crystal & symmetry & system & method & remark & result \\
\hline
Sr2MgIr4Sb3 & P-4m2 & neutral Sr vacancy, 30-atom cell & PBEsol & - & density of states within about 0.4 eV of the Fermi level 0.505 states/eV per atom \\
TaPd11Sn4 & Amm2, no. 38 & close pair & r²SCAN & - & interaction energy of the pair (negative for attraction) -0.256 eV \\
chromium aluminum carbide & R-3m, no. 166 & - & PBEsol+DMFT & - & largest lasting moment of a d shell in the paramagnet 0.510 μB; largest instantaneous moment of a d shell 1.963 μB \\
CaTaNO2 & I4/mcm, no. 140 & - & r²SCAN+D3(BJ) & - & hole mass (harmonic mean over directions) 0.395 m_e \\
Pt11Al5 & P2/m, no. 10 & neutral vacancy on the Pt sublattice (site 5 of 7), 32-atom cell & mBEEF & - & density of states within about 0.4 eV of the Fermi level 0.357 states/eV per atom \\
Ra2YOsO6 & Fm-3m, no. 225 & S incorporated on the O sublattice, 1 in 18 & HSE06 & not the ground state & calculated widest gap near the Fermi level 1.568 eV; calculated gap between filled and empty levels 1.568 eV; net spin moment of the cell 9 μB; largest spin moment on one atom 2.194 μB \\
KAgReBrCl5 & P1, no. 1 & - & MACE-MPA-0 (machine-learned potential) & - & bulk modulus 11 GPa \\
HfTaC2 & P4/nmm, no. 129 & (110) surface plane, 4.5 Å film & SG4 & doubtful: it includes the strain energy of another functional's geometry & surface energy 2.1 J/m² \\